Calculated properties

InGaZnO<sub>4</sub> (indium gallium zinc oxide) in P2/m, monoclinic, (Ga<sub>Zn</sub> + V<sub>In</sub>) complex, Ga and Zn ordered in rows, charge -2, on the In site with 6 O at 2.15 to 2.21 Å, atom: O with 1 Ga at 1.82 Å and 2 In at 2.11 Å, 1.8 Å from the defect by PBEsol ΔSCF on r2SCAN geometries (remark: such values missed their lab check) → O 1s core-level shift relative to the same site in the perfect crystal -0.88 eV, O 1s BE shift referenced to the mean over O sites in the pristine host -1.12 eV
Al<sub>2</sub>O<sub>3</sub> film on the GaN(0001) substrate, O atom (bonded to 2 Al at 1.71 to 1.73 Å with an angle of 140°; 1.5 Å into the amorphous Al2O3 from the interface at the N face (000-1) of GaN) in a stack by r2SCAN ΔSCF on HSE06 geometries (remark: atoms' shifts narrowly missed their lab check; one small model of the interface; the glass has partly ordered) → O 1s core-electron binding energy shift (ΔCEBE), with the a-Al<sub>2</sub>O<sub>3</sub> interior average set to zero -1.48 eV
amorphous In-Ga-Zn oxide (In:Ga:Zn = 1:1:2), O atom (neighbours Ga at 1.89 Å (which has 4 O), Zn at 1.97 Å (4 O), Zn at 2.01 Å (4 O), Zn at 2.04 Å (4 O); 2.21 Å from the defect) at an O vacancy (charge +2; the missing O was bonded to 2 Ga and 1 Zn; nearest metals Ga at 1.7 Å, Zn at 1.9 Å, Ga at 1.9 Å, Zn at 3.3 Å and In at 3.3 Å) by LAK ΔSCF on r2SCAN geometries (remark: not checked against measurements; a learned potential made the glass; the structure isn't a minimum in HSE06; includes a lasting rearrangement of the glass; without the cell's charged background, about 0.2 eV higher per unit of positive charge) → O 1s core-level binding energy shift relative to the O average in the defect-free film 0.96 eV
non-crystalline In-Ga oxide of metal composition In:Ga = 1:2, O atom (of a hydroxyl; neighbours Ga at 1.87 Å (which has 5 O), In at 2.18 Å (6 O); H at 0.984 Å; 0.98 Å from the defect) at interstitial H (charge +1; as a hydroxyl; nearest metals Ga at 2.5 Å, Ga at 2.6 Å, In at 2.7 Å, Ga at 2.7 Å and In at 2.9 Å) by LAK ΔSCF on r2SCAN geometries (remark: a learned potential made the glass; includes a lasting rearrangement of the glass; without the cell's charged background, about 0.2 eV higher per unit of positive charge) → O 1s core-level binding energy shift relative to the O average in the defect-free film 1.26 eV
amorphous Al<sub>2</sub>O<sub>3</sub>/amorphous InGaZn<sub>4</sub>O<sub>7</sub> heterostructure, O atom (bonded to 3 Al at 1.73 to 2.01 Å; 1.4 Å from the defect's centre; 2.3 Å into the amorphous Al2O3 from the interface) at an O vacancy with added 2 H (charge +2; 1.4 Å into the amorphous Al2O3 from the interface) in a stack by PBEsol ΔSCF on HSE06 geometries (remark: atoms' shifts narrowly missed their lab check; one small model of the interface; includes a wider rearrangement of the stack; includes this model's interface dipole) → O 1s core-level shift with respect to the mean binding energy in the interior of a-InGaZn<sub>4</sub>O<sub>7</sub> without the defect 1.04 eV, initial-state O 1s CLS vs. the mean line of the defect-free a-InGaZn<sub>4</sub>O<sub>7</sub> interior -0.22 eV, final-state contribution to the O 1s core-level shift relative to the mean line inside defect-free amorphous InGaZn<sub>4</sub>O<sub>7</sub> 1.26 eV
α-cristobalite SiO2(101) with 4.9 single silanols per nm², O atom (bonded to W) of intact adsorbed WOF4, coverage 0.61 per nm² by PBEsol ΔSCF on r2SCAN+rVV10 geometries (remark: not checked against measurements) → O 1s binding energy shift relative to O bonded to W in gas-phase WOF<sub>4</sub> -1.48 eV
amorphous In-Ga-Zn oxide (In:Ga:Zn = 3:1:2), O atom (neighbours Zn at 1.99 Å (which has 5 O), In at 2.06 Å (5 O), In at 2.19 Å (6 O); 2.74 Å from the defect) at interstitial H (charge -1; as H on metal; nearest metals Ga at 1.6 Å, In at 2.2 Å, Zn at 3.2 Å, Zn at 3.3 Å and Zn at 3.3 Å) by LAK ΔSCF on r2SCAN geometries (remark: not checked against measurements; a learned potential made the glass; usually not the lowest form at this charge; without the cell's charged background, about 0.2 eV higher per unit of positive charge) → O 1s core-level binding energy shift relative to the O average in the defect-free film -0.78 eV
amorphous In-Ga oxide (In:Ga = 3:1), O atom (neighbours Ga at 1.88 Å (which has 4 O), Ga at 1.94 Å (5 O), In at 2.12 Å (5 O); 2.93 Å from the defect) at an O vacancy (charge 0; the missing O was bonded to 3 In and 1 Ga; nearest metals Ga at 1.6 Å, In at 1.9 Å, In at 2.4 Å, In at 2.5 Å and In at 3.7 Å) by LAK ΔSCF on r2SCAN geometries (remark: not checked against measurements; a learned potential made the glass) → O 1s core-level binding energy shift relative to the O average in the defect-free film 0.20 eV
monoclinic HfO<sub>2</sub>, (La<sub>Hf</sub> + V<sub>O</sub>) complex, charge +1, on the O site with 3 Hf at 2.04 to 2.14 Å, atom: O with 2 Hf at 1.99 to 2.09 Å and 1 La at 2.21 Å, 2.2 Å from the defect by PBEsol ΔSCF on r2SCAN geometries (remark: such values missed their lab check) → O 1s core-level shift relative to the same site in the perfect crystal -0.17 eV, O 1s BE shift referenced to the mean over O sites in the pristine host -0.40 eV
HfO<sub>2</sub> (monoclinic, (001) orientation) on SiO<sub>2</sub> (amorphous), O atom (bonded to 1 Si at 1.64 Å and 2 Hf at 2.15 to 2.23 Å; 2.2 Å from the defect's centre; 0.1 Å into the amorphous SiO2 from the interface) at an O vacancy with added 2 H (charge 0; 0.3 Å into the amorphous SiO2 from the interface) in a stack by r2SCAN ΔSCF on HSE06 geometries (remark: atoms' shifts narrowly missed their lab check; one small model of the interface; atoms move off their sites) → O 1s BE shift vs. the same atom without the defect -0.04 eV
non-crystalline In–Ga–Zn oxide with [In]:[Ga]:[Zn] = 1:3:2, O atom (neighbours Ga at 1.81 Å (which has 3 O), Ga at 1.90 Å (4 O), Zn at 2.09 Å (4 O); 2.7 Å from the defect) at an O vacancy (charge +2; the missing O was bonded to 2 Ga and 1 Zn; nearest metals Ga at 2.3 Å, Zn at 2.7 Å, Ga at 3.2 Å, Ga at 3.4 Å and Zn at 3.5 Å) by HSE06 ΔSCF on r2SCAN geometries (remark: not checked against measurements; a learned potential made the glass; without the cell's charged background, about 0.2 eV higher per unit of positive charge) → O 1s core-level binding energy shift relative to the O average in the defect-free film 0.57 eV
non-crystalline In–Ga–Zn oxide with [In]:[Ga]:[Zn] = 2:1:1, O atom (neighbours In at 2.13 Å (which has 5 O), In at 2.16 Å (5 O), Ga at 2.20 Å (5 O), In at 2.33 Å (5 O); 2.44 Å from the defect) at an O vacancy (charge +2; the missing O was bonded to 4 In; nearest metals In at 2.1 Å, In at 2.5 Å, In at 2.6 Å, In at 2.7 Å and Zn at 3.6 Å) by LAK ΔSCF on r2SCAN geometries (remark: not checked against measurements; a learned potential made the glass; without the cell's charged background, about 0.2 eV higher per unit of positive charge) → O 1s core-level binding energy shift relative to the O average in the defect-free film 0.27 eV
non-crystalline In–Ga–Zn oxide with [In]:[Ga]:[Zn] = 1:3:6, O atom (neighbours Zn at 1.97 Å (which has 4 O), Zn at 2.01 Å (5 O), Zn at 2.05 Å (5 O), In at 2.10 Å (6 O)), defect-free, melt-quenched sample 1 by r2SCAN ΔSCF (remark: not checked against measurements; a learned potential made the glass) → O 1s core-level binding energy shift relative to the O average in the defect-free film -0.37 eV
bare (-111) surface of monoclinic ZrO<sub>2</sub>, O atom (bonded to H and C, and to Zr of the surface; donating an H bond to O) of intact adsorbed EtOH, θ = 0.75 nm⁻² by PBEsol ΔSCF on r2SCAN+rVV10 geometries (remark: not checked against measurements) → core-level O 1s binding-energy shift (relative to O bonded to H and C in gaseous EtOH) -1.08 eV
monoclinic Ga<sub>2</sub>O<sub>3</sub>, (Sn<sub>Ga</sub> + O<sub>i</sub>) complex, charge -1, on the O site with 3 Ga at 1.84 to 1.94 Å and the Ga site with 6 O at 1.94 to 2.07 Å, atom: O with 2 Ga at 1.95 to 2.00 Å, 1 Sn at 2.07 Å and 3 O at 2.36 to 2.54 Å, part of the defect by HSE06 ΔSCF on r2SCAN geometries (remark: such values missed their lab check) → O 1s BE shift referenced to the mean over O sites in the pristine host -1.72 eV
SiO<sub>2</sub> on (001) silicon, O atom (bonded to 2 Si at 1.62 to 1.64 Å with an angle of 118°; 2.7 Å from the defect's centre; 4.8 Å into the amorphous SiO2 from the interface) at an O vacancy (charge 0; 3.1 Å into the amorphous SiO2 from the interface) in a stack by HSE06 ΔSCF (remark: atoms' shifts narrowly missed their lab check; one small model of the interface) → O 1s core-level shift with respect to the mean binding energy in the interior of a-SiO<sub>2</sub> without the defect -0.49 eV
alpha-Al<sub>2</sub>O<sub>3</sub> in R-3c, rhombohedral, (V<sub>O</sub> + H<sub>i</sub>) complex, charge -1, atom: O with 3 Al at 1.79 to 1.89 Å, 3.9 Å from the defect by HSE06 ΔSCF on r2SCAN geometries (remark: such values missed their lab check) → O 1s core-level binding energy shift from the defect-free crystal -1.10 eV
bare CoSi2(111), ending in a Si-Co-Si trilayer, O atom (bonded to H and C) of intact adsorbed HCOOH, coverage 0.91 per nm² by r2SCAN ΔSCF on r2SCAN+rVV10 geometries (remark: not checked against measurements; at best metastable, as a reacted form is lower) → oxygen 1s binding energy plus the work function of the adsorbate-free surface, relative to the 1s binding energy of oxygen bonded to hydrogen and carbon in HCOOH vapor -2.08 eV, initial-state part of the O 1s shift (relative to O bonded to H and C in gaseous HCOOH, after adding the adsorbate-free surface's work function) 1.75 eV, final-state (screening) part of the O 1s shift (relative to O bonded to H and C in gaseous HCOOH, after adding the adsorbate-free surface's work function) -3.83 eV
non-crystalline In–Ga–Zn oxide with [In]:[Ga]:[Zn] = 10:1:1, O atom (of a hydroxyl; neighbours In at 2.08 Å (which has 5 O), In at 2.12 Å (5 O); H at 1.008 Å; 1.01 Å from the defect) at interstitial H (charge -1; as a hydroxyl; nearest metals In at 2.6 Å, In at 2.6 Å, In at 2.8 Å, In at 2.9 Å and In at 3.0 Å) by LAK ΔSCF on r2SCAN geometries (remark: a learned potential made the glass; it may ionize in a larger cell; metals trap two of the electrons, and in HSE06 such forms are almost never as stable as charge +1; includes a lasting rearrangement of the glass; without the cell's charged background, about 0.2 eV higher per unit of positive charge) → O 1s core-level binding energy shift relative to the O average in the defect-free film 1.15 eV
zinc-blende GeSi, (B<sub>Ge</sub> + O<sub>i</sub>) complex, an ordered alloy, charge -1, atom: O with 1 B at 1.41 Å and 1 Si at 1.59 Å, part of the defect by r2SCAN ΔSCF (remark: such values missed their lab check; one k-point can split like atoms by about 0.3 eV) → ΔE<sub>B</sub>(O 1s) relative to O_i (q = 0) 0.21 eV, initial-state O 1s binding-energy shift with respect to the O interstitial with charge 0 -0.01 eV, final-state component of the O 1s CLS (vs. O_i with q = 0) 0.22 eV
amorphous Al<sub>2</sub>O<sub>3</sub> film on bixbyite-phase In<sub>2</sub>O<sub>3</sub>(001), O atom (bonded to 4 In at 2.13 to 2.24 Å; 7.5 Å into the bixbyite In2O3 from the interface) in a stack by HSE06 ΔSCF (remark: atoms' shifts narrowly missed their lab check; one small model of the interface) → core-level O 1s binding-energy shift (relative to the mean line inside the bixbyite In2O3) -0.07 eV
non-crystalline In-Zn oxide of metal composition In:Zn = 1:1, O atom (of a hydroxyl; neighbours In at 2.19 Å (which has 5 O), In at 2.48 Å (6 O), In at 2.56 Å (6 O); H at 0.969 Å; 0.97 Å from the defect) at interstitial H (charge +1; as a hydroxyl; nearest metals Zn at 2.3 Å, Zn at 2.5 Å, In at 2.6 Å, Zn at 2.9 Å and In at 2.9 Å) by HSE06 ΔSCF on r2SCAN geometries (remark: a learned potential made the glass; without the cell's charged background, about 0.2 eV higher per unit of positive charge) → O 1s core-level binding energy shift relative to the O average in the defect-free film 1.72 eV
In<sub>2</sub>O<sub>3</sub> (amorphous), O atom (neighbours In at 2.08 Å (which has 5 O), In at 2.15 Å (6 O), In at 2.15 Å (6 O); 3.3 Å from the defect) at an O vacancy holding one H (charge +1; as H on metal; the missing O was bonded to 3 In; nearest metals In at 2.3 Å, In at 2.7 Å, In at 2.8 Å, In at 2.8 Å and In at 3.6 Å) by LAK ΔSCF on r2SCAN geometries (remark: not checked against measurements; a learned potential made the glass; without the cell's charged background, about 0.2 eV higher per unit of positive charge) → O 1s core-level binding energy shift relative to the O average in the defect-free film -0.38 eV